DFT results

At the PET-OMat-S (machine-learned potential) level, NaAgB2S4 in I422 shows a lowest optical-branch frequency at the BZ center (negative for an imaginary mode) of -49.11 cm^-1.
At the PET-OMat-S (machine-learned potential) level, WGeSiO6 in P2, monoclinic shows a lowest optical-branch frequency at the BZ center (negative for an imaginary mode) of 38.39 cm^-1.
At the LCBOP (force field) level, a nanosheet of C (carbon) (+0.8% in-plane biaxial strain) shows a lowest optical-branch frequency at the BZ center (negative for an imaginary mode) of 825.5 cm^-1.
At the PET-OMAD-S+D3(BJ) (machine-learned potential) level, In5BP2As4 in P1 shows a lowest optical-branch frequency at the BZ center (negative for an imaginary mode) of 35.43 cm^-1.
According to GFN1-xTB (tight binding), In3PAs2 in Imm2, orthorhombic has a lowest optical-branch frequency at the BZ center (negative for an imaginary mode) of 26.44 cm^-1.
According to SevenNet-0 (machine-learned potential), α-cristobalite silica (uniaxial strain ∥ [001]: -0.5%) has a lowest optical-branch frequency at the BZ center (negative for an imaginary mode) of 30.89 cm^-1.
At the CHGNet 0.3.0 (machine-learned potential) level, rhombohedral Al4C3 in R-3m (+3% biaxial strain in the (0001) plane) shows a lowest optical-branch frequency at the BZ center (negative for an imaginary mode) of 87.38 cm^-1.
At the DFT-LDA level, CoV2 in Fm-3m shows a lowest optical-branch frequency at the BZ center (negative for an imaginary mode) of 223.6 cm^-1.
According to MACE-MPA-0 (machine-learned potential), In2Ag9Sb in P2/m, monoclinic has a lowest optical-branch frequency at the BZ center (negative for an imaginary mode) of 36.84 cm^-1.
According to GGA-PBEsol, In3AsSb2 in Imm2, orthorhombic has a lowest optical-branch frequency at the BZ center (negative for an imaginary mode) of 39.27 cm^-1.
At the GFN1-xTB (tight binding) level, TiGeSi4N8 in F-43m, cubic shows a lowest optical-branch frequency at the BZ center (negative for an imaginary mode) of 201.3 cm^-1.
According to PET-MAD-S 1.6 (machine-learned potential), TiTaAl6 in Cmmm has a lowest optical-branch frequency at the BZ center (negative for an imaginary mode) of 135.5 cm^-1.
According to GGA-PBE, Mg2TlCd in F-43m has a lowest optical-branch frequency at the BZ center (negative for an imaginary mode) of 72.33 cm^-1.
According to GGA-PBE, a nanosheet of CdBrI (-0.8% in-plane biaxial strain) has a lowest optical-branch frequency at the BZ center (negative for an imaginary mode) of 55.00 cm^-1.
According to GGA-PBE, ordered PbS0.5Se0.5 in R-3m, rhombohedral ((0001) plane strained biaxially by +4.5%) has a lowest optical-branch frequency at the BZ center (negative for an imaginary mode) of -56.91 cm^-1.
At the PET-OMat-S (machine-learned potential) level, α-yttrium (uniaxial strain ∥ [11-20]: -1.5%) shows a lowest optical-branch frequency at the BZ center (negative for an imaginary mode) of 75.57 cm^-1.